Simulation summary

PET-OMat-S (machine-learned potential) run on WV2C3 (P-62c) finished: E_form = -0.22 eV/atom
PBEsol+D3(BJ) run on InGa3O6 (Cm) (remark: doubtful: it includes the strain energy of another functional's geometry) finished: E_form = -1.83 eV/atom
r²SCAN+D3(BJ) run on CaMg2Cl6 (C2/m), freestanding sheet, 1-layer finished: E_form = -2.32 eV/atom
DFT (PBEsol) run on In2NAs (P3m1) finished: E_form = 0.12 eV/atom
DFT (PBEsol) run on ordered Mg0.5Zn0.5La2O4 (Cmmm) finished: E_form = -3.03 eV/atom
DFT-LDA run on TiCl4 (tetrachlorotitanium) (C2/c) (remark: doubtful: it includes the strain energy of another functional's geometry) finished: E_form = -1.78 eV/atom
SevenNet-0+D3(BJ) (machine-learned potential) run on CdLi5NaCl8 (Immm) finished: E_form = -1.84 eV/atom
DFT (PBE) run on TaNbC2 (P-6m2) finished: E_form = -0.48 eV/atom